LDA predicts that Fe2SSe (space group C222) has a mean density of states in a window of roughly ±0.4 eV centred on E_F of 1.245 states/eV per atom and a maximum site-projected spin moment of 2.360 Bohr magnetons.